Computed values

compound, space group, system, functional, remark, result
OH-terminated amorphous HfO₂ (6.7 OH nm⁻²), -, "F atom (bonded to C, and to Hf of the surface) of intact adsorbed CF2, 0.84 nm⁻² coverage", PBEsol ΔSCF on r2SCAN+rVV10 geometries, "not checked against measurements; one small patch, and a learned potential made the glass; partly dissociated, with a bond stretched by over 18%; at best metastable, as a reacted form is lower; a bond of the surface opens", core-level F 1s binding-energy shift (relative to F bonded to C in gaseous CF2) -5.78 eV
bare Cu(111), -, "F atom (bonded to Ga, and to Cu of the surface; one of 2 alike) of intact adsorbed GaF3, coverage 1.14 per nm²", r2SCAN ΔSCF on r2SCAN+rVV10 geometries, not checked against measurements, "core-level F 1s binding-energy shift (relative to F bonded to Ga in gaseous GaF3, after adding the adsorbate-free surface's work function) -4.65 eV; initial-state part of the F 1s shift (relative to F bonded to Ga in gaseous GaF3, after adding the adsorbate-free surface's work function) -1.21 eV; final-state (screening) part of the F 1s shift (relative to F bonded to Ga in gaseous GaF3, after adding the adsorbate-free surface's work function) -3.44 eV"
pristine α-Al₂O₃(0001), -, "F atom (bonded to S, and to Al of the surface) of intact adsorbed SF4, 0.73 nm⁻² coverage", PBEsol ΔSCF on r2SCAN+rVV10 geometries, "not checked against measurements; partly dissociated, with a bond stretched by over 18%; at best metastable, as a reacted form is lower; less sure, as electrons probably drifted into a level that the hole pulls down", "core-level F 1s binding-energy shift (relative to F bonded to S in gaseous SF4, 1.66 Å from its heavy neighbour) -0.24 eV"
clean C54-TiSi₂(001), -, "F atom (bonded to Ti of the surface; one of 3 alike) of reacted ClF3 (split into Cl (on Ti) and 3 × F (on Ti)), 0.64 nm⁻² coverage", RPBE ΔSCF on r2SCAN+rVV10 geometries, "not checked against measurements; the thin slab distorts; the surface is metastable, as it has a lower form; other products may be lower", "core-level F 1s binding-energy shift (relative to F bonded to Cl in gaseous ClF3, a mean over 3 such atoms, after adding the adsorbate-free surface's work function) -5.67 eV"
clean (101) face of TiO₂ in the anatase structure, -, "F atom (in ClF2; bonded to Cl; F-Cl 1.73 Å) of reacted ClF3 (split into ClF2 (on O) and F (on Ti)), 0.86 nm⁻² coverage", HSE06 ΔSCF on r2SCAN+rVV10 geometries, not checked against measurements; other products may be lower, "core-level F 1s binding-energy shift (relative to F bonded to Cl in gaseous ClF3, a mean over 3 such atoms) -3.32 eV"
zinc-blende CdTe, F-43m, "F on Te's site next to a vacancy of Cd, charge -1, atom: F with 2 Cd at 2.21 to 2.22 Å, part of the defect", HSE06 ΔSCF on r2SCAN geometries, "such values missed their lab check, which had only other elements", core-level F 1s binding-energy shift (relative to F on Te's site at charge +1) -0.54 eV
"(OH + H)/Ge(100)-(2×1) (one pair per dimer, all OH on one side of the row)", -, "F atom (bonded to Ge of the surface; F-surface Ge 1.74 Å) of reacted ClF3 (split into ClF (with no bond to the surface) and 2 × F (on Ge)), 0.78 nm⁻² coverage", r2SCAN ΔSCF on r2SCAN+rVV10 geometries, not checked against measurements; other products may be lower, "core-level F 1s binding-energy shift (relative to F bonded to Cl in gaseous ClF3, a mean over 3 such atoms) -4.33 eV; initial-state part of the F 1s shift (relative to F bonded to Cl in gaseous ClF3, a mean over 3 such atoms) -2.48 eV; final-state (screening) part of the F 1s shift (relative to F bonded to Cl in gaseous ClF3, a mean over 3 such atoms) -1.85 eV"
bare MgO(100), -, "F atom (bonded to C, and to Mg of the surface; F-C 1.52 Å, F-surface Mg 2.08 Å) of intact adsorbed hexafluorobutadiene, coverage 0.71 per nm²", r2SCAN ΔSCF on r2SCAN+rVV10 geometries, "not checked against measurements; at best metastable, as a reacted form is lower", "core-level F 1s binding-energy shift (relative to F bonded to C in gaseous C4F6, 1.35 Å from its heavy neighbour) -3.53 eV; initial-state part of the F 1s shift (relative to F bonded to C in gaseous C4F6, 1.35 Å from its heavy neighbour) -1.88 eV; final-state (screening) part of the F 1s shift (relative to F bonded to C in gaseous C4F6, 1.35 Å from its heavy neighbour) -1.65 eV"